DFT results

Crystal & System & Theory & Remark & Maximum deviation of the cell angles from 90° [°] \\
\hline
Ca-substituted perovskite BaTiO$_3$ (7 Ca on Ba sites per 8 formula units) & one stress-free SQS supercell, Pm symmetry, a$_{pc}$ ≤ b$_{pc}$ ≤ c$_{pc}$ & LDA & not checked against measurements; the perovskite cell's tilts and polarity may come from its cation order & 0.1 \\
perovskite CaTiO3 with 6 Ba for Ca and 6 Zr for Ti in 8 formula units & one quasi-random cell, stress-free, space group P1, pseudocubic axes a ≤ b ≤ c & PBEsol & not checked against measurements; the perovskite cell's tilts and polarity may come from its cation order & 0.2 \\